Calculated properties

compound; case; functional; remark; result
SiO2(101) (α-cristobalite, 4.9 NH2/nm²); reaction N-H* + HfCl4 → N-HfCl3* + HCl (first ligand exchange), 1.63 nm² cell; r²SCAN+rVV10; the surface is metastable, as it has a lower form; "Hf-N distance at the transition state (a bond that the reaction forms) 2.20 Å; N-H distance at the transition state (a bond that the reaction breaks) 1.41 Å; Hf-Cl distance at the transition state (a bond that the reaction breaks) 3.99 Å; lower bound on the transition state's imaginary frequency 409 cm-1"
a-InGaZnO4 cooled at a rate of 270 × 10¹² K/s; "In atom (bonded to 5 O; to 6 O without the defect; 2.59 Å from the defect) at an O vacancy holding one H (charge -1; as H on metal; the missing O was bonded to 1 In, 1 Ga and 2 Zn; nearest metals Zn at 1.7 Å, Zn at 1.8 Å, Ga at 1.8 Å, In at 2.6 Å and Zn at 3.3 Å)"; HSE06 on r²SCAN geometries; "such values missed their lab check, which had only other elements; a learned potential made the glass; it may ionize in a larger cell; metals trap two of the electrons, and in HSE06 such forms are almost never as stable as charge +1"; quadrupole coupling C_Q of ¹¹⁵In -310 MHz